First-principles data

| formula | symmetry | theory | yttrium 4d density of states at the Fermi energy per eV per yttrium atom | nickel 3d density of states at the Fermi energy per eV per nickel atom | gallium 4s density of states at the Fermi energy per eV per gallium atom | gallium 4p density of states at the Fermi energy per eV per gallium atom |
|---|---|---|---|---|---|---|
| Y3Ni2Ga7 | Cmmm | r²SCAN | 0.59 | 0.51 | 0.031 | 0.30 |